DD-PBE0 on HSE06 geometries gives interstitial N in monoclinic GaInO₄Zn (No. 10) (Ga and Zn ordered in rows, charge +1, spin 1, about Cs symmetry, nucleus: In with 6 O at 2.10 to 2.31 Å, 2.95 Å from the atom with the most spin) (remark: this charge is never the stable one; the isotropic part lacks core polarization) an isotropic ¹¹⁵In hyperfine coupling a of 21.0 MHz and an axial ¹¹⁵In hyperfine coupling b (A∥ = a + 2b) of 3.62 MHz.
DFT-HSE06 gives Ni at the In position in bixbyite In₂O₃ (charge 0, spin 1/2, on the In site with 6 O at a mean 2.18 Å, about Ci symmetry, nucleus: In with 6 O at 2.14 to 2.27 Å, 3.3 Å from the atom with the most spin, mean of 2 alike) (remark: the isotropic part lacks core polarization) an isotropic ¹¹⁵In hyperfine coupling a of -13.9 MHz and an axial ¹¹⁵In hyperfine coupling b (A∥ = a + 2b) of 0.58 MHz.
r2SCAN on HSE06 geometries gives interstitial P in zinc-blende InP (F-43m) (charge +2, spin 1/2, about C3v symmetry, nucleus: In with 5 P at 2.50 to 2.91 Å, 2.91 Å from the atom with the most spin, mean of 3 alike) (remark: this charge is never the stable one; the isotropic part lacks core polarization; in a test radical the isotropic part was over 25% off the all-electron value) an isotropic ¹¹⁵In hyperfine coupling a of 93.6 MHz and an axial ¹¹⁵In hyperfine coupling b (A∥ = a + 2b) of -1.80 MHz.